1. B2NAs (P-6m2), on the lattice of B2NP: rev-vdW-DF2 average nearest-neighbor distance 1.686 Å, mean As-site bond distance (CN = 3) 1.686 Å
2. La3O6Sc (Cm), on the lattice of La3YO6: DFT-PBE average nearest-neighbor distance 2.271 Å, mean Sc-site bond distance (CN = 7) 2.510 Å
3. Sn5S2Se3 (C2/m), on the lattice of Ge5S2Se3: DFT-r2SCAN average nearest-neighbor distance 2.736 Å, mean Sn-site bond distance (CN = 6) 2.765 Å
4. In2SeTe, atomically thin sheet, +2% uniaxial strain in its plane, at right angles to a shortest lattice vector, other dimensions held: DFT-PBEsol average nearest-neighbor distance 2.738 Å, thickness d from the bottommost to the topmost atom 5.390 Å, shortest Te nearest-neighbour distance 2.811 Å, first-shell Te bond distance (max.) 2.817 Å
5. dhcp Al (P63/mmc), +1.5% shear strain between [1-100] and [11-20]: DFT-PBE average nearest-neighbor distance 2.833 Å, shortest Al nearest-neighbour distance 2.833 Å, first-shell Al bond distance (max.) 2.874 Å
6. CHfNbSi (R3m), on the lattice of TiNbCSi: DFT-PBEsol average nearest-neighbor distance 2.282 Å, mean Hf-site bond distance (CN = 3) 2.176 Å
7. high quartz (O2Si), -2.25% uniaxial strain along [0001], other dimensions held: DFT-PBE average nearest-neighbor distance 1.614 Å, shortest Si nearest-neighbour distance 1.614 Å, first-shell Si bond distance (max.) 1.614 Å
8. NbMoSe2Te2 (P-6m2), +2% biaxial strain in the (0001) plane, other dimensions held: rev-vdW-DF2 average nearest-neighbor distance 2.685 Å, shortest Mo nearest-neighbour distance 2.736 Å, first-shell Mo bond distance (max.) 2.736 Å
9. Fe2NiPt (P3m1), on the lattice of Ru2PtNi: DFT-PBEsol average nearest-neighbor distance 2.558 Å, mean Fe-site bond distance (CN = 12) 2.642 Å
10. MgPbS5Zn3 (R3m), on the lattice of MgCdZn3S5: DFT (LDA) average nearest-neighbor distance 2.318 Å, mean Pb-site bond distance (CN = 4) 2.712 Å
11. AlCuTi2 (Pmmm), on the lattice of Mn2CuAl: DFT-PBEsol average nearest-neighbor distance 2.556 Å, mean Ti-site bond distance (CN = 12) 2.599 Å
12. Nb7MoN8 (Pmm2), +1.6% biaxial strain in the (010) plane, other dimensions held: DFT-PBE average nearest-neighbor distance 2.222 Å, shortest N nearest-neighbour distance 2.205 Å, first-shell N bond distance (max.) 2.252 Å